We ran HSE06 at r2SCAN's lattice on a complex of Cl on the Se site and H at an interstitial site in ZnSe (charge state 0, C_2v symmetry) and found that its mean H–Zn distance over 2 neighbors of the defect H atom in a 64-site cell with one k-point is 1.702 Å and its mean Cl–Zn distance over 2 neighbors of the defect Cl atom in a 64-site cell with one k-point is 2.369 Å.